First-principles data

FePt2Au3 [Cm]; r²SCAN; density: 17.88 g/cm³; mean distance to the nearest neighbour: 2.721 Å; lattice constant a: 12.15 Å; lattice constant b: 2.863 Å; lattice constant c: 5.690 Å; β of the conventional cell: 103.4 °
ordered CaGa2Sn0.25Ge0.75 [I4/mmm]; r²SCAN; density: 5.302 g/cm³; mean distance to the nearest neighbour: 2.933 Å; lattice constant a: 8.660 Å; lattice constant c: 8.808 Å; mean distance from Sn to its 12 nearest neighbours: 3.164 Å; mean distance from Ge to its 12 nearest neighbours: 3.053 Å
TiPtS2Te2 [P1]; r2SCAN+rVV10; density: 6.819 g/cm³; mean distance to the nearest neighbour: 2.459 Å; mean distance from S to its 3 nearest neighbours: 2.422 Å
Ti4CuPt3Al8 [I4/mmm]; r²SCAN; density: 7.280 g/cm³; mean distance to the nearest neighbour: 2.666 Å; lattice constant a: 5.810 Å; lattice constant c: 14.27 Å; mean distance from Cu to its 12 nearest neighbours: 2.709 Å; mean distance from Pt to its 12 nearest neighbours: 2.720 Å